C16H17NO [P21] was studied in r2SCAN+rVV10, where its minimum hydrogen–oxygen bond distance d_min equals 1.00 Å, its minimum hydrogen–nitrogen bond distance d_min equals 1.02 Å, its minimum carbon–hydrogen bond distance d_min equals 1.08 Å, its minimum C–C interatomic distance equals 1.39 Å and its minimum carbon–oxygen bond distance d_min equals 1.41 Å. CuNiTe [F-43m] was studied in r2SCAN meta-GGA, where its minimum copper–nickel bond distance d_min equals 2.52 Å and its minimum nickel–tellurium bond distance d_min equals 2.52 Å. Cs3RbSc2Br9 [P-3m1] was studied in r2SCAN+rVV10, where its minimum scandium–bromine bond distance d_min equals 2.62 Å, its minimum rubidium–bromine bond distance d_min equals 3.23 Å and its minimum cesium–bromine bond distance d_min equals 3.80 Å. Within r2SCAN meta-GGA, MnFe2NiN [P4/mmm] is found to have a minimum iron–nitrogen bond distance d_min of 1.88 Å, a minimum manganese–nitrogen bond distance d_min of 1.96 Å and a minimum manganese–nickel bond distance d_min of 2.66 Å. Within r2SCAN meta-GGA, LiCu(SO4)(OH) [P21/m] is found to have a minimum hydrogen–oxygen bond distance d_min of 0.97 Å, a minimum sulfur–oxygen bond distance d_min of 1.45 Å, a minimum lithium–oxygen bond distance d_min of 1.88 Å and a minimum copper–oxygen bond distance d_min of 1.90 Å. ThPtAl4Ge2 [R-3m] was studied in r2SCAN meta-GGA, where its minimum platinum–aluminum bond distance d_min equals 2.50 Å, its minimum aluminum–germanium bond distance d_min equals 2.60 Å and its minimum thorium–germanium bond distance d_min equals 3.04 Å. kojonenite (Pd7SnTe2) was studied in r2SCAN meta-GGA, where its minimum palladium–tellurium bond distance d_min equals 2.68 Å, its minimum Pd–Pd interatomic distance equals 2.79 Å and its minimum palladium–tin bond distance d_min equals 2.79 Å. Ba2PdPt4Sn3 [P-4m2] was studied in r2SCAN meta-GGA, where its minimum platinum–tin bond distance d_min equals 2.67 Å, its minimum palladium–platinum bond distance d_min equals 2.74 Å and its minimum barium–platinum bond distance d_min equals 3.49 Å. CuMn2O5 [C2/c] was studied in r2SCAN+U, where its minimum copper–oxygen bond distance d_min equals 1.79 Å and its minimum manganese–oxygen bond distance d_min equals 1.80 Å. SrPt12B6 [R-3m] was studied in r2SCAN meta-GGA, where its minimum platinum–boron bond distance d_min equals 2.11 Å and its minimum strontium–boron bond distance d_min equals 3.48 Å. Hf2(AsO4)2(SO4) [Cc] was studied in r2SCAN meta-GGA, where its minimum sulfur–oxygen bond distance d_min equals 1.47 Å, its minimum arsenic–oxygen bond distance d_min equals 1.67 Å and its minimum hafnium–oxygen bond distance d_min equals 2.00 Å. Sc3Ni7Al2 [R-3m] was studied in r2SCAN meta-GGA, where its minimum Ni–Ni interatomic distance equals 2.38 Å, its minimum nickel–aluminum bond distance d_min equals 2.40 Å, its minimum scandium–nickel bond distance d_min equals 2.79 Å and its minimum scandium–aluminum bond distance d_min equals 2.86 Å. Within r2SCAN meta-GGA, Sr2TiRh4As3 [P-4m2] is found to have a minimum rhodium–arsenic bond distance d_min of 2.51 Å, a minimum titanium–rhodium bond distance d_min of 2.53 Å and a minimum strontium–arsenic bond distance d_min of 3.18 Å. GaUI6 [C2/m] was studied in r2SCAN+rVV10, where its minimum uranium–iodine bond distance d_min equals 2.94 Å and its minimum gallium–iodine bond distance d_min equals 3.00 Å. C12H12N4O4Zn [P-1] was studied in r2SCAN+rVV10, where its minimum carbon–hydrogen bond distance d_min equals 1.08 Å, its minimum oxygen–nitrogen bond distance d_min equals 1.23 Å, its minimum carbon–nitrogen bond distance d_min equals 1.34 Å, its minimum C–C interatomic distance equals 1.38 Å and its minimum zinc–nitrogen bond distance d_min equals 2.03 Å. Within r2SCAN+rVV10, Rb4LaY3Te8 [R-3m] is found to have a minimum yttrium–tellurium bond distance d_min of 3.11 Å, a minimum lanthanum–tellurium bond distance d_min of 3.21 Å and a minimum rubidium–tellurium bond distance d_min of 3.56 Å. YPdAg [Cmcm] was studied in r2SCAN meta-GGA, where its minimum Ag–Ag interatomic distance equals 2.83 Å, its minimum palladium–silver bond distance d_min equals 2.87 Å and its minimum yttrium–palladium bond distance d_min equals 2.93 Å. PrBC [P212121] was studied in r2SCAN meta-GGA, where its minimum boron–carbon bond distance d_min equals 1.46 Å and its minimum praseodymium–carbon bond distance d_min equals 2.57 Å. Within r2SCAN meta-GGA, Zr4PdN2 [Cmcm] is found to have a minimum zirconium–nitrogen bond distance d_min of 2.27 Å and a minimum zirconium–palladium bond distance d_min of 2.68 Å. Within r2SCAN meta-GGA, Y6Ni2Ga [Immm] is found to have a minimum Ni–Ni interatomic distance of 2.34 Å, a minimum yttrium–nickel bond distance d_min of 2.74 Å and a minimum yttrium–gallium bond distance d_min of 3.00 Å. La2Bi2TeSe [P4mm] was studied in r2SCAN+rVV10, where its minimum Bi–Bi interatomic distance equals 3.13 Å, its minimum lanthanum–tellurium bond distance d_min equals 3.19 Å and its minimum lanthanum–selenium bond distance d_min equals 3.20 Å. Rb3Ho2ErO6 [C2/m] was studied in r2SCAN meta-GGA, where its minimum erbium–oxygen bond distance d_min equals 2.28 Å, its minimum holmium–oxygen bond distance d_min equals 2.30 Å and its minimum rubidium–oxygen bond distance d_min equals 2.90 Å. HfBeB [P-6m2] was studied in r2SCAN meta-GGA, where its minimum beryllium–boron bond distance d_min equals 1.95 Å and its minimum hafnium–beryllium bond distance d_min equals 2.59 Å. Within r2SCAN meta-GGA, HoPtSb [F-43m] is found to have a minimum holmium–platinum bond distance d_min of 2.84 Å and a minimum platinum–antimony bond distance d_min of 2.84 Å.